DFT results

crystal & space group & case & functional & remark & result \\
\hline
Mn2Hf3S8 & C2/m & - & r2SCAN and PBEsol+U & - & highest polar longitudinal frequency 367 cm-1 \\
CsMn₄Cl₉ & I4₁/a & - & r2SCAN+U+rVV10 and HSE06 & - & electronic permittivity 3.07; ionic permittivity 4.60; refractive index 1.75; birefringence 0.006; reflectance below the gap 0.075; electronic polarisability 33.7 Å³ per formula unit \\
Ti₃O₃N₂ & Cm & - & r²SCAN & - & mean on site force constant (Ti) 304 N/m; mean on site force constant (O) 212 N/m; mean on site force constant (N) 269 N/m \\
BaCrF₆ & C2/m & - & HSE & - & electronic permittivity 2.54; refractive index 1.59; birefringence 0.054; reflectance below the gap 0.052; electronic polarisability 9.01 Å³ per formula unit \\
Ba2PtO3 & Immm & - & r2SCAN+SOC & The undoped crystal's own electrons and holes change the coefficient by 10 μV/K or more up to 10¹⁸ per cm³ at 300 K, up to 10²⁰ at 600 K and up to 10²⁰ at 900 K, and the second set's often at heavier doping and lower temperature too. Those values, of which some even have their sign reversed, hang on the gap, and on giving electrons and holes the same relaxation time. r2SCAN usually makes a gap too narrow. HSE06 gives these bands a gap of 1.71 eV & undoped Seebeck coefficient with scattering by density of states (300 K) -603 μV/K; undoped Seebeck coefficient with scattering by density of states (600 K) -360 μV/K; undoped Seebeck coefficient with scattering by density of states (900 K) -291 μV/K \\
Ba₇Ti₂Ta₄O₂₁ & R-3m & absolute temperature 300 K & r²SCAN & - & lattice thermal conductivity within one 100 nm grain (a) 3.0 W/(m K); lattice thermal conductivity within one 100 nm grain (b) 3.0 W/(m K); lattice thermal conductivity within one 100 nm grain (c) 1.8 W/(m K) \\
Zn2VO(PO4)2 & I4cm & - & r2SCAN+U and HSE06 & - & electronic permittivity 2.74; ionic permittivity 4.33; refractive index 1.66; birefringence 0.034; reflectance below the gap 0.061; electronic polarisability 15.8 Å³ per formula unit \\
FeCoAl₁₂ & Amm2 & - & r²SCAN & - & plasma energy 3.5 eV; root mean square Fermi speed 0.46 ×10⁶ m/s; states of both spins at Fermi level 0.33 per eV per atom; electron phonon coupling lambda 0.39; transport electron phonon coupling 0.39; phonon energy below which half of the transport coupling lies 23 meV \\